HSE06 on r²SCAN geometries run on amorphous InGaZnO4 of low density (4.75 g/cm³), Zn atom (bonded to 5 O; 2.47 Å from the defect) at interstitial H (charge -1; as a hydroxyl; nearest metals Ga at 2.5 Å, Zn at 2.5 Å, Ga at 2.9 Å, Zn at 2.9 Å and Zn at 3.2 Å) (remark: such values missed their lab check; a learned potential made the glass; metals trap two of the electrons, and in HSE06 such forms are almost never as stable as charge +1; includes a lasting rearrangement of the glass) finished: QCC C_Q for Zn-67 = -17.8 MHz